Simulation summary

copper aluminum diselenide (CuAlSe2) [#84], (1 0 1)-oriented surface, 12.5 Å thick layer by PBEsol+D3(BJ) (remark: doubtful: it includes the strain energy of another functional's geometry) => surface energy 0.6 J/m2
(1 0 1) La2SbO2 surface [#139], 11.5 Å thick layer by HSE06 (remark: doubtful) => work function 2.0 eV
V2RhC [#194] by PET-OMat-S (machine-learned potential) => bulk modulus 229 GPa
CoCu3Ni [#8] by r²SCAN+rVV10 => net magnetic moment 0.5 μB/atom
(1 1 0) Au8Ge surface [#139], 12.3 Å thick layer by r²SCAN => density of states within about 0.2 eV of the Fermi level 0.280 states/eV per atom
B8 aluminum phosphide by HSE06 => density of states within about 0.4 eV of the Fermi level 0.109 states/eV per atom
H2I3 [#43], S_I defect (site 1 of 2), 1-in-18 replacement by r²SCAN+D3(BJ) (remark: doubtful) => density of states within about 0.4 eV of the Fermi level 0.395 states/eV per atom
Ag5Al6 [#12], Cd_Al defect (next to 2 Ag and 10 Al), 1-in-18 replacement by SG4 (remark: doubtful: it includes the strain energy of another functional's geometry) => substitution energy 0.5 eV
TiTa3Nb2C3 [#156], Nb_Ta⁰ defect (site 3 of 3), simulation box of 36 atoms by MS-PBEl => density of states within about 0.4 eV of the Fermi level 0.496 states/eV per atom
Y3Pt2Zn9 [#12], Pt_Zn⁰ defect (5-fold site), simulation box of 28 atoms by r²SCAN => mean outward shift of the defect site's first shell of neighbours 0.052 Å, largest shift of a host atom 0.277 Å
BaAl2Ti2O8 [#147] by PBEsol => shear modulus (Hill average) 27.81 GPa, Young's modulus (Hill average) 74.44 GPa, elastic constant C11 128.9 GPa, elastic constant C12 64.14 GPa, elastic constant C13 52.92 GPa
Sr3Sn4Sb [#140], La_Sr defect (11-fold site), 1-in-12 replacement by PBEsol => density of states within about 0.4 eV of the Fermi level 0.443 states/eV per atom
SbTeCl, neutral Sb vacancy in a sheet, 36-atom cell, from the pure elements by PBEsol => formation energy 2.3 eV
α-NiMoO4 [C2/m], Mn substituting for Ni (site 1 of 2), 1 in 4 by N12-SX => calculated widest gap near the Fermi level 1.887 eV, calculated gap between filled and empty levels 1.887 eV, net spin moment of the cell 11 μB, largest spin moment on one atom 4.378 μB; vs measured: undoped NiMoO4 (C2/m): optical gap 2.81 eV (powder, UV-Vis diffuse reflectance)
(0 1 0) CdHg2SeTe2 surface [#36], 3.9 Å thick layer by r²SCAN+D4 (remark: doubtful: it includes the strain energy of another functional's geometry) => surface energy 0.2 J/m2
Pt5Se7Te3 [#8], isolated sheet, number of layers: 2 by HSE06+D3(BJ) => calculated smallest direct gap 0.561 eV
V [Im-3m], Co substituting for V, 1 in 32 by PET-OMat-S (machine-learned potential) => substitution energy -0.8 eV
CdI2-type zirconium ditelluride, Au_Zr defect, 1-in-9 replacement by r²SCAN (remark: doubtful: it includes the strain energy of another functional's geometry) => substitution energy 4.1 eV
(10-10) Sr2PtIn6 surface [#164], 17.1 Å thick layer by HSEsol => calculated band gap 0.0 eV
(1 0 0) YInSe3 surface [#11], 7.0 Å thick layer by HSE06 => electron affinity 3.4 eV
PbMn2O6 [#162] by PBEsol (remark: not the ground state) => formation energy -1.5 eV/atom
BaLa2Te4 [#63], Sb_Te defect (next to 2 Ba and 2 La), 1-in-16 replacement by r²SCAN+D3(BJ)-ATM => net spin moment of the cell 1 μB, largest spin moment on one atom 0.504 μB
MgNi6Ga8 [R-3], (10-11) surface, 11.2 Å film by r²SCAN+rVV10 => calculated band gap 0.0 eV
Zr6CoAs2 [#157], V_As⁰ defect, simulation box of 27 atoms by r²SCAN => mean outward shift of the defect site's first shell of neighbours 0.037 Å, largest shift of a host atom 0.089 Å